First-principles data

Formula	System	Method	Remark	Result
bare NiAl (110) substrate	C atom (bonded to H, O and 2 C) of intact adsorbed iPrOH, adsorbed at a surface density of 1.08 × 10¹⁴ per cm²	PBEsol ΔSCF on r2SCAN+rVV10 geometries	its lab check passed, but had no case like this; the hole is probably overscreened in this small cell	core-level C 1s binding energy (from the Fermi level, calibrated to one measured line) 286.87 eV
(101) face of alpha-cristobalite SiO2 carrying 4.9 hydroxyls per square nanometre as single silanols	C atom (bonded to H, 2 C and Sc; C-C 1.42 to 1.43 Å, C-Sc 2.43 Å) of intact adsorbed ScCp3, adsorbed at a surface density of 0.61 × 10¹⁴ per cm²	HSE06 ΔSCF on r2SCAN+rVV10 geometries	its lab check passed, but had no case like this; partly dissociated, with a bond stretched by over 18%	core-level C 1s binding energy (from the vacuum level of the adsorbate-free surface, calibrated to one measured line) 288.47 eV
bare Ru(0001)	C atom (in C6H5CoO; bonded to O and Co, and to 3 Ru of the surface) of reacted CoCp(CO)2 (split into C6H5CoO (on Ru) and CO (on Ru)), coverage 0.99 per nm²	r2SCAN ΔSCF on r2SCAN+rVV10 geometries	its lab check passed, but had no case like this; other products may be lower	core-level C 1s binding energy (from the Fermi level, calibrated to one measured line) 285.21 eV
amorphous Al2O3 surface with OH at an areal density of 7.2 nm⁻²	C atom (bonded to 3 H and C; one of 3 alike) of intact adsorbed GaEt3, adsorbed at a surface density of 0.90 × 10¹⁴ per cm²	PBEsol ΔSCF on r2SCAN+rVV10 geometries	its lab check passed, but had no case like this; one small patch, and a learned potential made the glass; the surface is metastable, as it has a lower form	core-level C 1s binding energy (from the vacuum level of the adsorbate-free surface, calibrated to one measured line) 289.22 eV
bare Cu(111)	C atom (bonded to O and 2 C) of intact adsorbed acetone, coverage 1.14 per nm²	RPBE ΔSCF on r2SCAN+rVV10 geometries	-	core-level C 1s binding energy (from the Fermi level, calibrated to one measured line) 285.88 eV
Mo(110) slab with a p(2×1) array of O adatoms in threefold-coordinated hollows (½ monolayer)	C atom (bonded to O and W; one of 5 alike) of intact adsorbed W(CO)6, adsorbed at a surface density of 0.89 × 10¹⁴ per cm²	RPBE ΔSCF on r2SCAN+rVV10 geometries	its lab check passed, but had no case like this; at best metastable, as a reacted form is lower; a charge-transfer final state, so the main line may lie higher	core-level C 1s binding energy (from the Fermi level, calibrated to one measured line) 285.67 eV
OH- and H-passivated Si(100)-2×1 (one of each per dimer, OH lining one side of the row and H the other)	C atom (in C6H16HfN2; bonded to 3 H and C; one of 2 alike) of the adsorbed product of the step O-H* + O-Hf(NEtMe)3* → (O)2Hf(NEtMe)2* + HNEtMe (earlier: Hf(NEtMe)4 binds at O-H and loses NEtMe as HNEtMe), adsorbed at a surface density of 0.85 × 10¹⁴ per cm²	r2SCAN ΔSCF on r2SCAN+rVV10 geometries	its lab check passed, but had no case like this; the product may have lower forms	core-level C 1s binding energy (from the vacuum level of the adsorbate-free surface, calibrated to one measured line) 289.40 eV
surface-hydroxylated m-HfO2(-111) (2.3 OH_t and 2.3 OH_br per nm²)	C atom (bonded to H, O and C, and to O of the surface) of intact adsorbed butanal, adsorbed at a surface density of 0.76 × 10¹⁴ per cm²	PBEsol ΔSCF on r2SCAN+rVV10 geometries	its lab check passed, but had no case like this; a bond of the surface opens	core-level C 1s binding energy (from the vacuum level of the adsorbate-free surface, calibrated to one measured line) 292.21 eV
p(2×2)-O/Ir(111) (0.25 ML, fcc hollow)	C atom (bonded to F, and to O and Ir of the surface) of intact adsorbed CF, adsorbed at a surface density of 0.98 × 10¹⁴ per cm²	PBEsol ΔSCF on r2SCAN+rVV10 geometries	its lab check passed, but had no case like this; at best metastable, as a reacted form is lower; a bond of the surface opens	core-level C 1s binding energy (from the Fermi level, calibrated to one measured line) 287.22 eV
gaseous benzenethiol (PhSH)	C atom (bonded to H and 2 C; C-C 1.39 Å; the higher in binding energy of 2 such; one of 2 alike), gas phase, single molecule	RPBE ΔSCF on r2SCAN+rVV10 geometries	-	core-level C 1s binding energy (from the vacuum level, calibrated to one measured line) 290.25 eV; core-level C 1s binding-energy shift (relative to C bonded to 4 H in gaseous CH4) -0.59 eV
bare β-Si3N4(0001)	C atom (bonded to 3 H and In; one of 2 alike) of intact adsorbed InMe3, coverage 0.67 per nm²	HSE06 ΔSCF on r2SCAN+rVV10 geometries	its lab check passed, but had no case like this; the surface is metastable, as it has a lower form; partly dissociated, with a bond stretched by over 18%; at best metastable, as a reacted form is lower	core-level C 1s binding energy (from the vacuum level of the adsorbate-free surface, calibrated to one measured line) 289.46 eV
bare RuAl (110) substrate	C atom (bonded to 3 H and C, and to Ru of the surface) of intact adsorbed acetylacetone (enol), adsorbed at a surface density of 1.00 × 10¹⁴ per cm²	r2SCAN ΔSCF on r2SCAN+rVV10 geometries	its lab check passed, but had no case like this	core-level C 1s binding energy (from the Fermi level, calibrated to one measured line) 285.02 eV
distorted form of the adsorbate-free c-TaN(100) surface	C atom (bonded to O and Mo, and to 2 Ta of the surface; one of 2 alike) of intact adsorbed Mo(CO)6, adsorbed at a surface density of 0.65 × 10¹⁴ per cm²	PBEsol ΔSCF on r2SCAN+rVV10 geometries	its lab check passed, but had no case like this; the thin slab distorts; the surface is metastable, as it has a lower form; the slab is probably too thin, so it may be 0.4 eV off	core-level C 1s binding energy (from the Fermi level, calibrated to one measured line) 284.60 eV
bare Rh(111) surface	C atom (in CH3Zn; bonded to 3 H and Zn) of reacted ZnMe2 (split into CH3Zn (on Rh) and CH3 (on Rh)), adsorbed at a surface density of 1.01 × 10¹⁴ per cm²	PBEsol ΔSCF on r2SCAN+rVV10 geometries	its lab check passed, but had no case like this; other products may be lower; a charge-transfer final state, so the main line may lie higher	core-level C 1s binding energy (from the Fermi level, calibrated to one measured line) 282.89 eV
bare amorphous InGaZnO4	C atom (bonded to H and 2 C, and to Zn of the surface) of intact adsorbed MgCp2, coverage 0.86 per nm²	PBEsol ΔSCF on r2SCAN+rVV10 geometries	its lab check passed, but had no case like this; one small patch, and a learned potential made the glass; partly dissociated, with a bond stretched by over 18%; at best metastable, as a reacted form is lower	core-level C 1s binding energy (from the vacuum level of the adsorbate-free surface, calibrated to one measured line) 289.92 eV
(0001) surface of 4H-SiC with every top-layer Si atom terminated by a single OH	C atom (bonded to 3 H and Al; one of 2 alike) of intact adsorbed AlMe2Cl, adsorbed at a surface density of 1.02 × 10¹⁴ per cm²	HSE06 ΔSCF on r2SCAN+rVV10 geometries	its lab check passed, but had no case like this; an idealized termination	core-level C 1s binding energy (from the vacuum level of the adsorbate-free surface, calibrated to one measured line) 287.60 eV; core-level C 1s binding-energy shift (relative to the substrate's own line) -0.25 eV
gaseous dicobalt hexacarbonyl tert-butylacetylene (CCTBA)	C atom (bonded to H, C and 2 Co), gas phase, single molecule	PBEsol ΔSCF on r2SCAN+rVV10 geometries	-	core-level C 1s binding energy (from the vacuum level, calibrated to one measured line) 290.38 eV; core-level C 1s binding-energy shift (relative to C bonded to 4 H in gaseous CH4) -0.46 eV
clean NiSi(010) (Pnma setting, b the shortest axis)	C atom (bonded to 2 F, and to 2 Si of the surface) of intact adsorbed CF2, adsorbed at a surface density of 0.89 × 10¹⁴ per cm²	r2SCAN ΔSCF on r2SCAN+rVV10 geometries	its lab check passed, but had no case like this; the thin slab distorts; the surface is metastable, as it has a lower form; at best metastable, as a reacted form is lower; a bond of the surface opens	core-level C 1s binding energy (from the Fermi level, calibrated to one measured line) 286.94 eV
bare AlN (10-10) substrate	C atom (bonded to 3 H and Al, and to Al of the surface) of intact adsorbed AlMe3, adsorbed at a surface density of 1.08 × 10¹⁴ per cm²	HSE06 ΔSCF on r2SCAN+rVV10 geometries	its lab check passed, but had no case like this; at best metastable, as a reacted form is lower	core-level C 1s binding energy (from the vacuum level of the adsorbate-free surface, calibrated to one measured line) 288.83 eV
bare W(110) surface	C atom (bonded to 2 H and 2 C; one of 2 alike) of intact adsorbed 3-hexyne, adsorbed at a surface density of 0.88 × 10¹⁴ per cm²	PBEsol ΔSCF on r2SCAN+rVV10 geometries	its lab check passed, but had no case like this	core-level C 1s binding energy (from the Fermi level, calibrated to one measured line) 284.88 eV
clean (-111) face of ZrO2 in the monoclinic phase	C atom (in C2H6N; bonded to 3 H and N; 1.5 Å above the adsorbate-free surface's top heavy atom) of the adsorbed product of the step SiMe3(NMe2) → SiMe3* + NMe2*, adsorbed at a surface density of 0.75 × 10¹⁴ per cm²	r2SCAN ΔSCF on r2SCAN+rVV10 geometries	its lab check passed, but had no case like this; the product may have lower forms	core-level C 1s binding energy (from the vacuum level of the adsorbate-free surface, calibrated to one measured line) 289.95 eV
clean C54-TiSi2(001)	C atom (bonded to 3 H and C; one of 2 alike) of intact adsorbed AlMe2(OiPr), adsorbed at a surface density of 0.64 × 10¹⁴ per cm²	r2SCAN ΔSCF on r2SCAN+rVV10 geometries	its lab check passed, but had no case like this; the thin slab distorts; the surface is metastable, as it has a lower form; a bond of the surface opens	core-level C 1s binding energy (from the Fermi level, calibrated to one measured line) 285.22 eV